First-principles data

Y6In5Ga intermetallic in C2/m | HSE06 hybrid DFT | density of states N(E) averaged over approximately EF ± 0.4 eV: 0.436 states/eV per atom
Ge2SbSe3 in P-1, In atom occupying a Ge lattice site (InGe) (3-fold site), substitution level 1/12 | HSE06 hybrid DFT | density of states N(E) averaged over approximately EF ± 0.4 eV: 0.184 states/eV per atom
Sc3As2Te in P63/mmc, Cl atom occupying a Te lattice site (ClTe), substitution level 1/8 | r2SCAN+SOC | density of states N(E) averaged over approximately EF ± 0.4 eV: 0.320 states/eV per atom
hafnium zirconium nitride Hf2Zr2N3 in Cm, O atom occupying a N lattice site (ON) (site 3 of 6), substitution level 1/18 | r2SCAN meta-GGA (remark: doubtful: this method may have relaxed the cell to another structure than the given one) | density of states N(E) averaged over approximately EF ± 0.4 eV: 0.406 states/eV per atom
gallium iron nitride Ga4Fe4N in I4/mmm | r2SCAN meta-GGA | density of states N(E) averaged over approximately EF ± 0.4 eV: 0.695 states/eV per atom | spin polarization near EF: -42.98 % | largest on-site spin moment: 2.241 μ_B
Ta2Sn3S2Se8 in P3m1, neutral missing Se atom (VSe) (site 3 of 8), calculated in a cell of 45 atoms | SCAN+rVV10 (remark: doubtful: the cells may differ in a second way, such as a distortion that only some of them made, so their differences needn't come from the stated change) | density of states N(E) averaged over approximately EF ± 0.4 eV: 0.218 states/eV per atom
Sc3Co2Al4 intermetallic in P-6, neutral Co on the Al site (CoAl) (11-fold site), calculated in a cell of 27 atoms | SOGGA | density of states N(E) averaged over approximately EF ± 0.4 eV: 0.751 states/eV per atom | spin polarization near EF: -5.15 % | total spin moment ms of the cell: 1.259 μ_B | largest on-site spin moment: 0.548 μ_B
TaSn2S4Se2 in P1, neutral missing Se atom (VSe) (next to 1 Sn and 2 Ta), calculated in a cell of 36 atoms | HSE06+D3(BJ) | density of states N(E) averaged over approximately EF ± 0.4 eV: 0.156 states/eV per atom
Pd4SeS7 in P3m1 | HSE06+D3(BJ) | density of states N(E) averaged over approximately EF ± 0.4 eV: 0.229 states/eV per atom | mixing energy relative to PdSe2 and PdS2 in the P-3m1 structure: 2.672 meV atom⁻¹
Cs2TaBr2Cl2I2 in Fmmm | r2SCAN meta-GGA (remark: doubtful: a missing or small moment may come from starting with too little spin, or none) | density of states N(E) averaged over approximately EF ± 0.4 eV: 0.714 states/eV per atom
zirconium palladium antimonide ZrPd2Sb in P63/mmc | r2SCAN+SOC | density of states N(E) averaged over approximately EF ± 0.4 eV: 0.515 states/eV per atom
Sn3Ge3Si in Cm, neutral missing Si atom (VSi) (next to 1 Ge, 1 Si and 2 Sn), calculated in a cell of 42 atoms | optB88-vdW (remark: doubtful: a label or description may not fit the structure that was computed) | density of states N(E) averaged over approximately EF ± 0.4 eV: 0.206 states/eV per atom
Zr3TiSb2As2 in P3m1, neutral Ti on the As site (TiAs) (next to 3 Ti and 3 Zr), calculated in a cell of 32 atoms | r2SCAN+SOC | density of states N(E) averaged over approximately EF ± 0.4 eV: 0.546 states/eV per atom
Co3Sn7 intermetallic in Im-3m, Cd atom occupying a Sn lattice site (CdSn) (7-fold site), substitution level 1/28 | r2SCAN meta-GGA | density of states N(E) averaged over approximately EF ± 0.4 eV: 0.400 states/eV per atom
fluorite-type CoSi2 in Fm-3m | WC | density of states N(E) averaged over approximately EF ± 0.4 eV: 0.370 states/eV per atom
lanthanum zirconium germanide LaZrGe in P4/nmm, neutral La self-interstitial (La_{i}), calculated in a cell of 24 atoms | r2SCAN+D3(BJ)+SOC | density of states N(E) averaged over approximately EF ± 0.4 eV: 0.863 states/eV per atom